DFT results

rev-vdW-DF2 gives the transition state for diffusion of B into the Al/Co-terminated CoAl(110) surface (1.5 B atoms/nm², between its most stable site up to 2.15 Å deep and that 2.15 to 4.3 Å deep) a signed vertical distance of B above the clean slab's top atoms of -2.92 Å, a B–Co NN distance of 1.81 Å, a B–Al NN distance of 2.00 Å and a net Bader charge of B of -1.01 e.